Compound  System  Method  Remark  Result
a-InGaZnO (In:Ga:Zn = 1:1:2)  O atom (bonded to 1 In, 1 Ga and 1 Zn; 3.35 Å from the defect) at interstitial H (charge -1; as a hydroxyl; nearest metals Zn at 2.4 Å, Zn at 2.5 Å, Zn at 2.6 Å, Zn at 2.7 Å and In at 2.8 Å)  LAK on r2SCAN geometries  such values missed their lab check; a learned potential made the glass; it may ionize in a larger cell; metals trap two of the electrons, and in HSE06 such forms are almost never as stable as charge +1  quadrupole coupling C_Q of ¹⁷O 3.97 MHz
CH₃CH(CH₃)OH/Ru(0001) precovered with cod at a density of 1.3 nm⁻²  1.59 nm² cell, cod: 1,5-cyclooctadiene  r2SCAN+rVV10//rev-vdW-DF2  the same calculation in rev-vdW-DF2 missed its lab check on clean surfaces  adsorption energy (negative if bound) -0.92 eV
RuCl₄* + Al* → RuCl₃* + AlCl* on the Al/Ru-terminated RuAl(110) surface  -  harmonic transition-state theory on RPBE//rev-vdW-DF2  -  log10 of the forward rate constant in s⁻¹ (200 °C, per site at unit coverages) 5.3; log10 of the forward rate constant in s⁻¹ (300 °C, per site at unit coverages) 6.8; log10 of the forward rate constant in s⁻¹ (400 °C, per site at unit coverages) 7.8; log10 of the backward rate constant in s⁻¹ (300 °C, per site at unit coverages) 2.9
OH-terminated α-cristobalite SiO₂(101) with 4.9 single Si-OH groups per nm²  band of the skeletal bend at CH bonded to two C and Ir (mixed with the antisymmetric Ir-C stretch of CH bonded to two C and Ir; the lower in wavenumber of 2 such; one mode per cell) at the reacting site after the step O-H* + Ir(EtCp)(cod) → O-Ir(cod)* + EtCpH (cod = 1,5-cyclooctadiene), 1.6 nm² cell  PBEsol  not checked against measurements; another conformer than in r2SCAN+rVV10; the product may have lower forms; rough, from few k-points  infrared intensity (per cell, summed over both in-plane directions) 1.6 km/mol
Ge(001)-(2×1) with all other surface sites capped by H  reaction AsH2C(CH3)3(g) → AsHC(CH3)3* + H* (dissociative adsorption; AsHC(CH3)3 goes to the Ge atom and H to the Sn atom) at the two atoms of one dimer (bare Ge and bare Sn), 2.56 nm² cell  transition-state theory on rev-vdW-DF2//r2SCAN+rVV10  r2SCAN+rVV10 missed its lab check on barriers  log10 of the rate constant of crossing the barrier in s⁻¹ (from the adsorbed state, 300 °C) 6.1; log10 of the rate constant of crossing the barrier in s⁻¹ (from the adsorbed state, 400 °C) 7.1; log10 of the rate constant of crossing the barrier in s⁻¹ (from the adsorbed state, 500 °C) 7.8
zinc-blende ZnS(110) bearing a full H₂S layer (one per top Zn) that is one-third dissociated to SH and H  reaction S-H* + ZnEt2 → S-ZnEt* + C2H6 (first ligand exchange), 1.22 nm² cell  rev-vdW-DF2//r2SCAN+rVV10  not checked against measurements; the reference surface relaxed to a lower form  adsorption energy before reaction (negative if bound) -0.58 eV; reaction energy (from the separated reactants to the separated products) -1.91 eV; reaction energy (from the separated reactants to the separated products, at the best site found) -2.28 eV; reaction energy (from the separated reactants to the adsorbed products, before desorption) -2.16 eV; desorption energy of the gaseous product 0.25 eV
amorphous Ta48N12O40  melt-quenched  PBEsol  not fully relaxed; a learned potential made the glass  shortest distance from N to the nearest N 2.57 Å; shortest distance from N to the nearest O 2.40 Å; shortest distance from N to the nearest Ta 1.92 Å; shortest distance from O to the nearest O 2.30 Å; shortest distance from O to the nearest Ta 1.83 Å; shortest distance from Ta to the nearest Ta 2.61 Å
the transition state of the gas-phase silylation Mo(N(CH3)2)4 + Si2H6 → Mo(N(CH3)2)3(SiH3) + SiH3N(CH3)2  singlet path  ωB97X-D3(BJ)  -  magnitude of the imaginary frequency 172 cm-1; Mo-Si distance (additional bond between the two reactants) 2.59 Å; Mo-Si Mayer bond order (additional bond between the two reactants) 0.42; Mo-H distance (additional bond between the two reactants) 2.11 Å; Mo-H Mayer bond order (additional bond between the two reactants) 0.24; total Hirshfeld charge on the first reactant's atoms 0.21 e
amorphous Al2O3 with 7.2 OH per nm²  C atom (in a molecule with no bond to the surface; bonded to 2 H and 2 C) of intact adsorbed (2,4-dimethylpentadienyl)(ethylcyclopentadienyl)ruthenium, coverage 0.90 per nm²  HSE06 ΔSCF on r2SCAN+rVV10 geometries  its lab check passed, but had no case like this; one small patch, and a learned potential made the glass; the surface is metastable, as it has a lower form  core-level C 1s binding energy (from the vacuum level of the adsorbate-free surface, calibrated to one measured line) 289.99 eV
amorphous InGaZnO₄ with a surface OH density of 6.9 nm⁻²  band of the O-H stretch of hydrogen-bonded OH bonded to Ga and In (the higher in wavenumber of 2 such; one mode per cell) at the reacting site before the step O-H* + O-SiH2(NEt2)* → (O)2SiH2* + HNEt2 (earlier: SiH2(NEt2)2 binds at O-H and loses NEt2 as HNEt2), 1.2 nm² cell  r2SCAN+rVV10  such values missed their lab check in r2SCAN+rVV10; one small patch, and a learned potential made the glass  harmonic wavenumber 3412 cm-1; harmonic wavenumber with D in place of H 2489 cm-1
H-terminated InN(0001) apart from the reaction site  reaction SiH2Cl2(g) + NH2* → NH(SiH2Cl)* + HCl(g) (exchange with a surface group; the two bonds swap partners) at a surface In atom, H on three top atoms in four, a neighbouring In bears H, 1.30 nm² cell  transition-state theory on HSE06-D3(BJ)//r2SCAN+rVV10  not checked against measurements; a higher saddle may lie on the way; the products lie above the transition state; the saddle may be that of another motion; the surface rearranged as it relaxed  log10 of the rate of crossing the barrier in s⁻¹ (from the gas at 1 Torr, per free site, 550 °C) 4.5; log10 of the rate of crossing the barrier in s⁻¹ (from the gas at 1 Torr, per free site, 700 °C) 4.3; log10 of the rate constant of crossing the barrier in s⁻¹ (from an intermediate, 400 °C) -0.7; log10 of the rate constant of crossing the barrier in s⁻¹ (from an intermediate, 550 °C) 2.0; log10 of the rate constant of crossing the barrier in s⁻¹ (from an intermediate, 700 °C) 3.8
non-polar orthorhombic (Pbcn) HfO2 with Si on 3.12% of the cation sites and Ce on 3.12% of the cation sites  stress-free, one quasi-random Hf30SiCeO64 cell  PBEsol  not checked against measurements  energy relative to the polar Pca21 phase 45.9 meV per formula unit